First-principles data

Task: estimate the MS-B86bl result for MoFe3Si2 in P4/mmm.
Answer: N(E) within ~0.2 eV of E_F 0.418 states/eV per atom

Q: What does r2SCAN give for cubic Ir2CuGa intermetallic in No. 225 (on the lattice of Ir2CuAl)?
A: The N(E) within ~0.2 eV of E_F is 0.900 states/eV per atom and the avg. Fermi velocity v_F is 4.096 10⁵ m/s.